DFT results

## ordered Mg<sub>0.5</sub>Zn<sub>0.5</sub>O in P4/mmm, No. 123, substitutional nitrogen impurity at the oxygen site (N<sub>O</sub>) (next to 4 Mg and 2 Zn), 1 in 16
GGA-PBEsol results
remark: doubtful
substitution energy: 5.14 eV

## Li4NCl in R-3m
HSE06@PBE results
computed smallest direct gap: 3.105 eV